Calculated properties

bare monoclinic HfO2(-111), ordered monolayer of the phosphonic acid C10H6F17O3P (R-PO(OH)2 → RPO3H* + H*, R = 1H,1H,2H,2H-perfluorodecyl, H* on a surface anion), 2.29 molecules per nm², 1 per cell by rev-vdW-DF2 (remark: this kind of calculation missed its lab check; such tilts were far too large; protons moved, so the layer isn't quite the equation's product) → chain tilt θt away from the perpendicular to the surface 56 °
pristine Ru(0001), ordered monolayer of the phosphonic acid C8H19O3P (R-PO(OH)2 → RPO3H* + ½ H2, R = octyl), coverage 3.97 molecules nm⁻², 1 per surface cell by rev-vdW-DF2 (remark: this kind of calculation missed its lab check; such tilts were far too large) → chain tilt θt away from the perpendicular to the surface 46 °